{"compound": "bare monoclinic HfO2(-111)", "system": "Cl atom (bonded to Si; Cl-Si 2.12 Å) of intact adsorbed SiCl4, coverage 0.76 per nm²", "method": "PBEsol ΔSCF on r2SCAN+rVV10 geometries", "remark": "its lab check passed, but had no case like this; at best metastable, as a reacted form is lower", "Cl 2p3/2 core-level binding energy (CLBE, from the surface's pre-adsorption vacuum level, aligned to one measured peak) [eV]": 203.81}
{"compound": "tungsten interstitial in amorphous Ni60Nb40", "system": "relaxation started from the biggest holes in the network, averaged over sites", "method": "r2SCAN", "remark": "a learned potential made the glass", "electrons lost by W at the lowest-barrier hop's transition state (Bader analysis) [e]": 0.10, "Bader volume of W at the saddle point of the lowest-barrier hop [Å³]": 16.7, "magnetic moment of W at the saddle point of the lowest-barrier hop [μ_B]": 0.0, "shortest interatomic distance to W at the saddle point of the minimum-barrier jump [Å]": 2.39}
{"compound": "amorphous InGaZnO4", "system": "O atom (bonded to 1 In and 2 Zn; 3.45 Å from the defect) at an O vacancy (charge +2; the missing O was bonded to 1 In and 3 Zn; nearest metals Zn at 2.0 Å, Zn at 2.1 Å, In at 2.3 Å, Zn at 2.6 Å and In at 3.2 Å)", "method": "r2SCAN", "remark": "such values missed their lab check; a learned potential made the glass", "¹⁷O NMR quadrupolar coupling parameter C_Q [MHz]": -0.90, "quadrupolar asymmetry parameter ηQ": 0.41}
{"compound": "HfZrO4 (HZO)", "space_group": "Pc, No. 7", "system": "W substituting for Hf adjacent to a vacancy on the Hf sublattice, atomically ordered alloy, global-minimum geometry for each charge state q", "method": "HSE06", "remark": "the supercell may bias an open shell's anisotropy; it may have changed its form; not checked against measurements", "E_f(strained) − E_f(unstrained) for q = -3 at EF = E_VBM, hydrostatic ΔV/V0 = +1.5% [meV]": -193, "formation energy at +2% (001) biaxial strain relative to the unstrained crystal, charge state -3, Fermi level at the valence band maximum [meV]": -328, "formation energy relative to the unstrained crystal at +1% strain under [100] uniaxial stress, charge -3, Fermi energy at the valence band edge [meV]": -38}
{"compound": "Mo(OH)(ads) → MoO(ads) + H(ads) on the Mo(110) surface", "method": "RPBE//rev-vdW-DF2", "activation barrier relative to the adsorbed reactant [eV]": 0.81}
{"compound": "silicon (110), monolayer hydrogen-terminated (one H per top Si atom), after 7.2 H per nm² are replaced by bromine", "system": "A = 1.25 nm² per surface cell", "method": "RPBE//r2SCAN+rVV10", "remark": "a rebuilt layer, which a real surface needn't reach; r2SCAN+rVV10 missed its lab check on level shifts", "E_vac(modified) − E_vac(unmodified), each relative to the potential deep in the slab [eV]": 0.74}
{"compound": "Ce-doped polar orthorhombic Hf0.5Zr0.5O2 (Pca2₁) with Ce on 6.25% of cation sites", "system": "film orientation (001), biaxial strain -2%, alloy model: one Hf15Zr15Ce2O64 SQS, domain state: single, tensor axes: 1 = long axis, 3 = P direction from the fluorite reference", "method": "r2SCAN+rVV10", "electronic (clamped-ion) part of the piezoelectric coefficient e33 [C/m²]": 0.68, "internal-strain term of e33 [C/m²]": -1.68, "clamped-ion elastic constant C33 [GPa]": 448}
{"compound": "gaseous MoCpCl(CO)⁻", "system": "doublet, anion of: carbonylchloro(cyclopentadienyl)molybdenum", "method": "ωB97X-D3(BJ)", "shortest centre–ligand Mo–C bond distance [Å]": 1.883, "maximum Mo–C distance (central atom to ligand) [Å]": 2.446, "Mo-Cl internuclear distance [Å]": 2.429, "bond angle ∠(C–Mo–Cl) [°]": 107, "angle at Mo between C and the center of the Cp ring [°]": 121, "angle at Mo between Cl and the center of the Cp ring [°]": 133}
{"compound": "amorphous In-Ga-Zn-O (In:Ga:Zn = 1:4:1)", "system": "O atom (bonded to 1 In and 2 Ga; 3.70 Å from the defect) at an O vacancy (charge +2; the missing O was bonded to 2 In and 1 Ga; nearest metals Ga at 2.2 Å, In at 2.5 Å, In at 2.6 Å, Ga at 3.1 Å and In at 3.4 Å)", "method": "HSE06 on r2SCAN geometries", "remark": "such values missed their lab check; a learned potential made the glass", "¹⁷O NMR quadrupolar coupling parameter C_Q [MHz]": 6.70}
{"compound": "clean Cu(111)", "system": "H2O adsorbed on a full inhibitor layer of 3-hexyne (bound by hexyne → C6H9* + ½ H2; 2.7 per nm²), slab cell with a surface area of 1.48 nm²", "method": "r2SCAN+rVV10", "remark": "this method missed its lab check on layers' densities and losses", "molecular ΔE_ads (negative for binding) [eV]": -0.40}
{"compound": "hydroxylated monoclinic ZrO2 (-111) surface with a bridging OH density of 4.5 nm⁻²", "system": "reaction MoCl5 → MoCl4* + Cl* at a full inhibitor layer of bis(dimethylamino)dimethylsilane (bound by SiMe2(NMe2)2 + H* → SiC4H12N* + C2H7N; 2.3 per nm²), less one molecule per cell,, 10 Pa gas pressure, 1.33 nm² cell", "method": "transition-state theory on r2SCAN+rVV10", "remark": "not checked against measurements; from a constrained structure, not a true saddle; in the adsorbed product the ligand only bridges to the surface; other bonds change too; with estimated vibrations", "log kb (base 10, backward reaction, s⁻¹) at 400 °C": 7.9}
{"compound": "Mg–V pair (neutral atoms, isolated)", "system": "energies in the center-of-mass system, classical scattering by the repulsive branch of the lowest state identified", "method": "scalar-relativistic CCSD(T)", "remark": "not checked against measurements; less sure, as one determinant describes the pair poorly", "σMT(E = 100 eV) [Å²]": 3.04, "σMT(E = 300 eV) [Å²]": 1.64, "σMT(E = 1000 eV) [Å²]": 0.729, "σMT(E = 3000 eV) [Å²]": 0.327}
{"compound": "an O vacancy near the interface of SiO2 on 4H-SiC(1-100)", "system": "2.6 Å into the amorphous SiO2 from interface 2, at a site bonded to 2 Si", "method": "TASK", "remark": "one site in one model; shallow levels aren't counted", "equilibrium defect charge for any Fermi-level position in the band gap of 4H-SiC [e]": 0.00}
{"compound": "OH at an selenium site in freestanding monolayer 2H-MoSe2", "method": "r2SCAN+rVV10 + spin-orbit coupling", "remark": "depends on the cell's size; such values missed their lab check", "acceptor ionization energy (0/-1) [eV]": 1.65, "(0/-1) CTL below the CBM [eV]": -0.18, "(0/-1) transition level referenced to vacuum [eV]": -3.83}
{"compound": "amorphous In-Ga-Zn oxide (In:Ga:Zn = 3:1:1)", "system": "O atom (bonded to 2 In and 1 Ga; 2.47 Å from the defect) at interstitial H (charge +1; as a hydroxyl; nearest metals Ga at 2.6 Å, In at 2.6 Å, In at 2.6 Å, In at 3.0 Å and Zn at 3.2 Å)", "method": "r2SCAN", "remark": "such values missed their lab check; a learned potential made the glass", "¹⁷O NMR quadrupolar coupling parameter C_Q [MHz]": 4.30, "quadrupolar asymmetry parameter ηQ": 0.36}
{"compound": "Al3Ni", "space_group": "Pnma, No. 62", "system": "Al self-interstitial", "method": "r2SCAN", "remark": "this method missed its lab check on diffusion in compounds; its lowest form is Al on Ni's site plus Ni interstitial", "Em along c [eV]": 0.75, "Ea of diffusion along [001], formation energy included, stoichiometric material at 300 °C [eV]": 2.78, "diffusion barrier along [001] with the lowest metastable state along the pathway as the energy zero [eV]": 0.38}